DFT results

| crystal | symmetry | theory | bulk modulus [GPa] |
|---|---|---|---|
| orthorhombic Sr2Rh3 | Cmce, #64 | r2SCAN | 77 |
| tetragonal Ag2HgGeTe4 | I-42m, #121 | r²SCAN+rVV10 | 46 |
| triclinic BaV4O10 | P-1, #2 | r²SCAN+U | 98 |
| tetragonal LiPbInO4 | P4_322, #95 | r²SCAN+rVV10 | 95 |